Calculated properties

Compound	Symmetry	System	Method	Remark	Energy of formation [eV]
Mg2Cd3Se2Te3	Imm2	neutral Te vacancy (next to 4 Mg), 30-atom cell, from the pure elements	hybrid DFT (HSE06)	doubtful: it includes the strain energy of another functional's geometry	3.86
Ti₃InN₂	P6₃/mmc, hexagonal	point defect V_Ti⁰ (3-fold site), 48-atom host supercell, chemical potentials taken from the elemental phases	DFT (r2SCAN)	-	2.47
Co₂NiAl	I4̄m2, tetragonal	point defect Ni_Co⁰ (site 2 of 2), 32-atom host supercell, chemical potentials taken from the elemental phases	DFT (r2SCAN)	doubtful: it includes the strain energy of another functional's geometry	-0.18
Ca₂RhAl₃	R3̄m, rhombohedral	point defect Ca_Al⁰, 24-atom host supercell, chemical potentials taken from the elemental phases	r2SCAN+SOC	-	2.13
NaScPb2O6	R3	neutral Sc interstitial, 30-atom cell, from the pure elements	DFT (LDA)	doubtful: it includes the strain energy of another functional's geometry	-6.46
Sn₃Sb₂As	I4/mmm, tetragonal	point defect V_Sn⁰ (next to 1 As and 5 Sb), 30-atom host supercell, chemical potentials taken from the elemental phases	DFT (r2SCAN)	-	0.93
Na₂CaZn₂O₄	C2/m, monoclinic	point defect V_O⁰ (next to 1 Zn), 27-atom host supercell, chemical potentials taken from the elemental phases	hybrid DFT (HSE06)	doubtful: it includes the strain energy of another functional's geometry	4.43
Ba₆PdAg₅	C2/m, monoclinic	point defect Pd_Ag⁰ (next to 8 Ba), 36-atom host supercell, chemical potentials taken from the elemental phases	PET-MAD-S 1.6 (machine-learned potential)	-	-0.67
SrPO₃F	P2₁/c, monoclinic	point defect Oᵢ⁰, 24-atom host supercell, chemical potentials taken from the elemental phases	hybrid DFT (HSE06)	doubtful: it includes the strain energy of another functional's geometry	2.40
Nb₂WMoSi₈	Cmm2, orthorhombic	point defect W_Si⁰ (next to 1 Mo, 4 Nb and 5 Si), 36-atom host supercell, chemical potentials taken from the elemental phases	DFT (r2SCAN)	-	2.81
Cs2Lu2Bi2S	I4/mmm	neutral S vacancy, 35-atom cell, from the pure elements	DFT (r2SCAN)	-	4.74
Cr5B2Ge	I4/mcm	neutral Cr vacancy (3-fold site), 32-atom cell, from the pure elements	hybrid DFT (HSE06)	doubtful: it includes the strain energy of another functional's geometry	0.35